{"compound": "R3m phase of InGaZnO4 with hafnium impurities occupying 4% of the gallium lattice sites (4.9×10²⁰ per cm³)", "system": "crystal with separate Ga and Zn layers, neutral dopants in a periodic supercell, undoped r2SCAN lattice parameters, without SOC", "method": "LAK on r2SCAN geometries", "remark": "the same calculation in HSE06 missed its lab check", "calculated dopant-induced band-gap change ΔEg between host-derived band edges [eV]": 0.032}
{"compound": "ZnO (space group P63mc) doped with 1.2×10²¹ cm⁻³ Br (2.78% of the O sublattice)", "system": "neutral dopants on a regular lattice, r2SCAN cell of the dopant-free crystal, SOC off", "method": "DFT-r2SCAN", "remark": "the same calculation in HSE06 missed its lab check", "calculated dopant-induced band-gap change ΔEg between host-derived band edges [eV]": 0.010}
{"compound": "heavily tellurium-doped 4H-SiC (P6_3mc) with 0.781% silicon-site substitution (3.8×10²⁰ cm⁻³)", "system": "uncharged dopants in a regular array, each on a hexagonal site next to 4 carbon atoms, r2SCAN lattice as before doping, 3m symmetry at the dopant, SOC ignored", "method": "TASK on r2SCAN geometries", "remark": "not checked against measurements; another form is close in energy, and other methods may prefer it; other states lie between the host-like edges", "calculated dopant-induced band-gap change ΔEg between host-derived band edges [eV]": 0.015}
{"compound": "GaAs (F-43m) with Be on 1.56% of the Ga sites (3.4×10²⁰ cm⁻³)", "system": "periodic array of neutral dopants, at the undoped r2SCAN lattice, no spin-orbit coupling", "method": "TASK on r2SCAN geometries", "remark": "the same calculation in HSE06 missed its lab check", "calculated dopant-induced band-gap change ΔEg between host-derived band edges [eV]": 0.008}
{"compound": "GaAs (F-43m) with Zn on 3.7% of the Ga sites (8.1×10²⁰ cm⁻³)", "system": "periodic array of neutral dopants, at the undoped r2SCAN lattice, no spin-orbit coupling", "method": "TASK on r2SCAN geometries", "remark": "the same calculation in HSE06 missed its lab check", "calculated dopant-induced band-gap change ΔEg between host-derived band edges [eV]": -0.039}
{"compound": "2H-MoTe2:Ta (P63/mmc, 12.5% Mo-site substitution, [Ta] = 1.6×10²¹ cm⁻³)", "system": "layered bulk, neutral dopants in a periodic supercell, undoped r2SCAN+rVV10 lattice parameters, without SOC", "method": "LAK on r2SCAN+rVV10 geometries", "remark": "the same calculation in HSE06 missed its lab check", "calculated dopant-induced band-gap change ΔEg between host-derived band edges [eV]": -0.052}
{"compound": "Ti-doped β-Ga2O3 (C2/m, 4.17% of Ga sites substituted, 1.6×10²¹ cm⁻³)", "system": "neutral dopant in a periodic supercell, site coordinated by 6 O, undoped r2SCAN lattice parameters, Cs site symmetry, without SOC", "method": "DFT-r2SCAN", "remark": "the same calculation in HSE06 missed its lab check; dopant states pin the Fermi level, so the carrier count is an estimate", "calculated dopant-induced band-gap change ΔEg between host-derived band edges [eV]": 0.144}
{"compound": "Si3Ge (space group P-4m2) with 12.5% of the Ge atoms replaced by Te (1.5×10²¹ cm⁻³)", "system": "ordered alloy, neutral dopants in a periodic supercell, undoped r2SCAN lattice parameters, without SOC", "method": "TASK on r2SCAN geometries", "remark": "the same calculation in HSE06 missed its lab check", "calculated dopant-induced band-gap change ΔEg between host-derived band edges [eV]": -0.460}
{"compound": "crystalline SiGe (F-43m) containing 6.25 Sb_Si impurities per hundred Si sites (1.5×10²¹ cm⁻³)", "system": "ordered alloy, neutral dopants in a periodic supercell, undoped r2SCAN lattice parameters, without SOC", "method": "TASK on r2SCAN geometries", "remark": "the same calculation in HSE06 missed its lab check", "calculated dopant-induced band-gap change ΔEg between host-derived band edges [eV]": -0.057}
{"compound": "ZnO in the P63mc structure containing 5.9×10²⁰ antimony impurities per cubic centimeter on 1.39% of the zinc lattice positions", "system": "ordered doping, neutral 3m-symmetry centers, lattice parameters constrained to undoped r2SCAN values, excluding spin-orbit coupling", "method": "LAK on r2SCAN geometries", "remark": "the same calculation in HSE06 missed its lab check; another form is close in energy, and other methods may prefer it", "calculated dopant-induced band-gap change ΔEg between host-derived band edges [eV]": 0.303}
{"compound": "crystalline GaAs (F-43m) containing 6.25 Zn_Ga impurities per hundred Ga sites (1.4×10²¹ cm⁻³)", "system": "neutral dopants on a regular lattice, r2SCAN cell of the dopant-free crystal, SOC off", "method": "LAK on r2SCAN geometries", "remark": "the same calculation in HSE06 missed its lab check", "calculated dopant-induced band-gap change ΔEg between host-derived band edges [eV]": -0.020}
{"compound": "Ge:Ga (Fd-3m, [Ga] = 8.1×10²⁰ cm⁻³, 1.85% of Ge sites)", "system": "periodically repeated neutral dopants, lattice constants fixed at the undoped r2SCAN values, no SOC, L-point conduction band edge", "method": "LAK on r2SCAN geometries", "remark": "the same calculation in HSE06 missed its lab check", "calculated dopant-induced band-gap change ΔEg between host-derived band edges [eV]": -0.049}
{"compound": "F-43m InAs host with germanium incorporated at 1.56% of the indium lattice positions (2.8×10²⁰ cm⁻³)", "system": "ordered doping with neutral centers, lattice parameters constrained to undoped r2SCAN+rVV10 values, excluding spin-orbit coupling", "method": "TASK on r2SCAN geometries", "remark": "the same calculation in HSE06 missed its lab check", "calculated dopant-induced band-gap change ΔEg between host-derived band edges [eV]": -0.106}
{"compound": "F-43m InAs host with zinc incorporated at 3.7% of the indium lattice positions (6.6×10²⁰ cm⁻³)", "system": "ordered doping with neutral centers, lattice parameters constrained to undoped r2SCAN+rVV10 values, excluding spin-orbit coupling", "method": "LAK on r2SCAN geometries", "remark": "the same calculation in HSE06 missed its lab check", "calculated dopant-induced band-gap change ΔEg between host-derived band edges [eV]": -0.008}
{"compound": "2H-WS2 (P63/mmc) with V on 4.17% of the W sites (7.7×10²⁰ cm⁻³)", "system": "bulk layered crystal, periodic array of neutral dopants, at the undoped r2SCAN+rVV10 lattice, no spin-orbit coupling", "method": "r2SCAN on r2SCAN+rVV10 geometries", "remark": "the same calculation in HSE06 missed its lab check", "calculated dopant-induced band-gap change ΔEg between host-derived band edges [eV]": -0.054}
{"compound": "4H-SiC (P63mc) with Al on 2.08% of the Si sites (1.0×10²¹ cm⁻³)", "system": "periodic array of neutral dopants, site beside 4 C (hexagonal), at the undoped r2SCAN lattice, site symmetry 3m, no spin-orbit coupling", "method": "HSE06 on r2SCAN geometries", "remark": "this method missed its lab check; another form is close in energy, and other methods may prefer it", "calculated dopant-induced band-gap change ΔEg between host-derived band edges [eV]": -0.063}
{"compound": "ZnO (space group P63mc) doped with 2.6×10²¹ cm⁻³ Ga (6.25% of the Zn sublattice)", "system": "neutral dopants on a regular lattice, r2SCAN cell of the dopant-free crystal, SOC off", "method": "HSE06 on r2SCAN geometries", "remark": "this method missed its lab check", "calculated dopant-induced band-gap change ΔEg between host-derived band edges [eV]": -0.404}
{"compound": "F-43m InAs host with zinc incorporated at 1.56% of the indium lattice positions (2.8×10²⁰ cm⁻³)", "system": "ordered doping with neutral centers, lattice parameters constrained to undoped r2SCAN+rVV10 values, excluding spin-orbit coupling", "method": "DFT-r2SCAN", "remark": "the same calculation in HSE06 missed its lab check", "calculated dopant-induced band-gap change ΔEg between host-derived band edges [eV]": -0.002}
{"compound": "2H-WS2 (P63/mmc) with Br on 6.25% of the S sites (2.3×10²¹ cm⁻³)", "system": "bulk layered crystal, periodic array of neutral dopants, at the undoped r2SCAN+rVV10 lattice, no spin-orbit coupling", "method": "r2SCAN on r2SCAN+rVV10 geometries", "remark": "the same calculation in HSE06 missed its lab check", "calculated dopant-induced band-gap change ΔEg between host-derived band edges [eV]": -0.198}
{"compound": "Ge:Bi (Fd-3m, [Bi] = 6.8×10²⁰ cm⁻³, 1.56% of Ge sites)", "system": "periodically repeated neutral dopants, lattice constants fixed at the undoped r2SCAN values, no SOC, L-point conduction band edge", "method": "DFT-r2SCAN", "remark": "the same calculation in HSE06 missed its lab check; the band edge that is followed isn't the host's outermost in this method", "calculated dopant-induced band-gap change ΔEg between host-derived band edges [eV]": -0.036}
{"compound": "2H-WS2 (P63/mmc) with a substitutional As_S density of 3.7×10²⁰ cm⁻³ (1% of the S sublattice)", "system": "layered bulk, neutral dopants in a periodic supercell, undoped r2SCAN+rVV10 lattice parameters, without SOC", "method": "LAK on r2SCAN+rVV10 geometries", "remark": "the same calculation in HSE06 missed its lab check", "calculated dopant-induced band-gap change ΔEg between host-derived band edges [eV]": -0.032}
{"compound": "Si3Ge (P-4m2) with N on 12.5% of the Ge sites (1.5×10²¹ cm⁻³)", "system": "ordered alloy, periodic array of neutral dopants, at the undoped r2SCAN lattice, site symmetry m, no spin-orbit coupling", "method": "LAK on r2SCAN geometries", "remark": "not checked against measurements; another form is close in energy, and other methods may prefer it; other states lie between the host-like edges", "calculated dopant-induced band-gap change ΔEg between host-derived band edges [eV]": -0.034}
{"compound": "SiGe (F-43m) with In on 3.12% of the Ge sites (7.3×10²⁰ cm⁻³)", "system": "ordered alloy, periodic array of neutral dopants, at the undoped r2SCAN lattice, no spin-orbit coupling", "method": "HSE06 on r2SCAN geometries", "remark": "this method missed its lab check", "calculated dopant-induced band-gap change ΔEg between host-derived band edges [eV]": -0.127}
{"compound": "P42/mnm SnO2 containing 5.7×10²⁰ Hf atoms/cm³ in place of 2.08% of the Sn atoms", "system": "neutral dopants on a regular lattice, r2SCAN cell of the dopant-free crystal, SOC off", "method": "DFT-r2SCAN", "remark": "the same calculation in HSE06 missed its lab check", "calculated dopant-induced band-gap change ΔEg between host-derived band edges [eV]": 0.078}